Computed values

Q: What does r2SCAN+U give for Fe2TeO6 (P42/mnm)?
A: The volume expansion upon Li insertion is 11.9 %, the average Li intercalation voltage is 2.33 V, the mean binding energy of lithium atoms occupying interstitial voids is 2.33 eV atom⁻¹, the incorporated Li content x (atoms/f.u.) is 2 and the decomposition energy after filling with lithium (negative if stable) is 126 meV atom⁻¹.

Task: estimate the r2SCAN+U result for YFeF₆ (R3̄).
Answer: volume expansion upon Li insertion -4.1 %, average Li intercalation voltage 3.11 V, mean binding energy of lithium atoms occupying interstitial voids 3.11 eV atom⁻¹, incorporated Li content x (atoms/f.u.) 1 and decomposition energy after filling with lithium (negative if stable) 92 meV atom⁻¹

Q: What does r2SCAN+U give for CuNiF₆ (P1̄)?
A: The volume expansion upon Li insertion is 6.4 %, the average Li intercalation voltage is 6.08 V, the mean binding energy of lithium atoms occupying interstitial voids is 6.08 eV atom⁻¹, the incorporated Li content x (atoms/f.u.) is 0.5 and the decomposition energy after filling with lithium (negative if stable) is 27 meV atom⁻¹.

Q: What does r2SCAN+U give for GdFeF6 (R-3)?
A: The volume expansion upon Li insertion is -3.4 %, the average Li intercalation voltage is 3.12 V, the mean binding energy of lithium atoms occupying interstitial voids is 3.12 eV atom⁻¹, the incorporated Li content x (atoms/f.u.) is 1 and the decomposition energy after filling with lithium (negative if stable) is 100 meV atom⁻¹.

Task: estimate the r2SCAN+U result for RaVF6 (R-3m).
Answer: swelling on filling with Li 16.6 %, mean voltage on filling with Li 3.32 V, mean binding energy of Li in the voids 3.32 eV per atom, energy above rivals once filled with Li -17 meV per atom and mean voltage of filling it with Li 3.32 V

Task: estimate the r2SCAN+U result for Mn₅O₈ (C2/m).
Answer: volume expansion upon Li insertion 7.2 %, average Li intercalation voltage 2.75 V, mean binding energy of lithium atoms occupying interstitial voids 2.75 eV atom⁻¹, incorporated Li content x (atoms/f.u.) 1 and decomposition energy after filling with lithium (negative if stable) 31 meV atom⁻¹

Q: What does r2SCAN+U give for CoAsO4 (I41md)?
A: The volume expansion upon Li insertion is 51.3 %, the average Li intercalation voltage is 3.82 V, the mean binding energy of lithium atoms occupying interstitial voids is 3.82 eV atom⁻¹ and the incorporated Li content x (atoms/f.u.) is 1.

Q: What does r2SCAN+U give for zircon-type LuCrO₄?
A: The volume expansion upon Li insertion is 6.1 %, the average Li intercalation voltage is 2.75 V, the mean binding energy of lithium atoms occupying interstitial voids is 2.75 eV atom⁻¹, the incorporated Li content x (atoms/f.u.) is 1 and the decomposition energy after filling with lithium (negative if stable) is 102 meV atom⁻¹.

Task: estimate the r2SCAN+U result for LuYCr₂O₈ (I4̄m2).
Answer: volume expansion upon Li insertion 5.9 %, average Li intercalation voltage 2.74 V, mean binding energy of lithium atoms occupying interstitial voids 2.74 eV atom⁻¹, incorporated Li content x (atoms/f.u.) 2 and decomposition energy after filling with lithium (negative if stable) 99 meV atom⁻¹

Task: estimate the r2SCAN+U result for CaNi₄O₈ (R3̄m).
Answer: volume expansion upon Li insertion -2.8 %, average Li intercalation voltage 3.38 V, mean binding energy of lithium atoms occupying interstitial voids 3.38 eV atom⁻¹, incorporated Li content x (atoms/f.u.) 2 and decomposition energy after filling with lithium (negative if stable) 41 meV atom⁻¹